Simulation summary

VPdCuP2 [Pmn21] by r²SCAN+rVV10 -> atomic volume 13.6 Å³ per atom
ordered In$_{0.6}$Al$_{0.4}$N [#33] by r2SCAN meta-GGA -> atomic volume 13.7 Å³ per atom
GaHfSbO$_{6}$ [#149] by r²SCAN+rVV10 -> atomic volume 11.1 Å³ per atom
ZrAu2Al2 [F-43m] by r2SCAN meta-GGA -> atomic volume 17.4 Å³ per atom